Computed values

orthorhombic Ca2CoN2Rh (space group No. 47) by r²SCAN => nearest-neighbour Co–N distance 1.78 Å, nearest-neighbour Rh–N distance 1.87 Å, nearest-neighbour Ca–N distance 2.50 Å
orthorhombic BRuW (space group No. 62) by r²SCAN => nearest-neighbour Ru–B distance 2.12 Å, nearest-neighbour W–B distance 2.36 Å
hexagonal Ni2YZn (space group No. 194) by r²SCAN => nearest-neighbour Ni–Zn distance 2.43 Å, nearest-neighbour Y–Ni distance 2.73 Å
Hf3NbN (space group Pm-3m) by r²SCAN => nearest-neighbour Hf–N distance 2.22 Å, nearest-neighbour Hf–Nb distance 3.14 Å
BaSnTe2F (space group P4/nmm) by r²SCAN+rVV10 => nearest-neighbour Ba–F distance 2.66 Å, nearest-neighbour Sn–Te distance 2.81 Å
YbPt4Hg (space group F-43m) by r²SCAN => shortest Pt–Pt distance 2.67 Å, nearest-neighbour Pt–Hg distance 3.14 Å, nearest-neighbour Yb–Pt distance 3.14 Å
CaCm(PO4)2 (space group P-1) by r²SCAN => nearest-neighbour P–O distance 1.53 Å, shortest Cm–O bond length 2.40 Å, nearest-neighbour Ca–O distance 2.42 Å
CaYPd5Ge2 (space group P4/mmm) by r²SCAN => nearest-neighbour Pd–Ge distance 2.44 Å, nearest-neighbour Ca–Pd distance 2.93 Å, shortest Pd–Pd distance 2.93 Å, nearest-neighbour Y–Pd distance 3.23 Å
monoclinic GaPd3Y3 (space group No. 12) by r²SCAN => nearest-neighbour Pd–Ga distance 2.49 Å, shortest Pd–Pd distance 2.84 Å, nearest-neighbour Y–Pd distance 2.92 Å, nearest-neighbour Y–Ga distance 2.99 Å
orthorhombic InPb2S5Sc (space group No. 36) by r²SCAN => nearest-neighbour In–S distance 2.40 Å, nearest-neighbour Sc–S distance 2.54 Å, nearest-neighbour Pb–S distance 2.78 Å
CuIrAsO6 (space group C2/c) by r²SCAN+U => nearest-neighbour As–O distance 1.84 Å, nearest-neighbour Ir–O distance 1.90 Å, nearest-neighbour Cu–O distance 2.01 Å
La2PdAl2 (space group C2/m) by r²SCAN => nearest-neighbour Pd–Al distance 2.57 Å, nearest-neighbour La–Pd distance 3.17 Å, nearest-neighbour La–Al distance 3.18 Å
cubic Co4HfRu (space group No. 216) by r²SCAN => shortest Co–Co distance 2.37 Å, nearest-neighbour Hf–Co distance 2.79 Å, nearest-neighbour Co–Ru distance 2.80 Å
triclinic I4K (space group No. 1) by r²SCAN+rVV10 => shortest I–I distance 3.03 Å, nearest-neighbour K–I distance 3.48 Å
trigonal BiMoO6Y (space group No. 163) by r²SCAN => nearest-neighbour Mo–O distance 1.92 Å, nearest-neighbour Y–O distance 2.24 Å, nearest-neighbour Bi–O distance 2.38 Å
tetragonal Cs2HoI6Na (space group No. 87) by r²SCAN+rVV10 => nearest-neighbour Ho–I distance 2.98 Å, nearest-neighbour Na–I distance 3.08 Å, nearest-neighbour Cs–I distance 3.89 Å
rhombohedral NiPd5 (space group No. 155) by r²SCAN => shortest Pd–Pd distance 2.70 Å, nearest-neighbour Ni–Pd distance 2.71 Å
monoclinic Al5Fe6V (space group No. 12) by r²SCAN => nearest-neighbour Fe–Al distance 2.45 Å, nearest-neighbour V–Fe distance 2.48 Å
tetragonal Mg2PdSn2 (space group No. 141) by r²SCAN => nearest-neighbour Mg–Pd distance 2.73 Å, nearest-neighbour Pd–Sn distance 2.77 Å
monoclinic CaIr4La8 (space group No. 12) by r²SCAN => nearest-neighbour La–Ir distance 2.86 Å, nearest-neighbour Ca–La distance 4.20 Å
hexagonal HfPd6Ta (space group No. 194) by r²SCAN => shortest Pd–Pd distance 2.76 Å, nearest-neighbour Hf–Pd distance 2.78 Å, nearest-neighbour Ta–Pd distance 2.78 Å
orthorhombic Ga3Ru4Sc (space group No. 47) by r²SCAN => nearest-neighbour Ru–Ga distance 2.54 Å, nearest-neighbour Sc–Ru distance 2.63 Å
monoclinic C3H4BrCdN3S (space group No. 14) by r²SCAN+rVV10 => nearest-neighbour C–H distance 1.08 Å, nearest-neighbour C–N distance 1.31 Å, nearest-neighbour C–S distance 1.72 Å, nearest-neighbour Cd–N distance 2.27 Å, nearest-neighbour Cd–Br distance 2.59 Å
monoclinic InPt5 (space group No. 12) by r²SCAN => shortest Pt–Pt distance 2.80 Å, nearest-neighbour Pt–In distance 2.82 Å